Simulation summary

compound; measured; functional; theoretical density [g/cm3]; E_hull (compound itself excluded from the hull) [meV atom⁻¹]; cohesive energy [eV/atom]
β-triberyllium dinitride; density = 2.71 g/cm³ (β, hexagonal, theoretical density); r2SCAN+rVV10; 2.71; 31; 5.48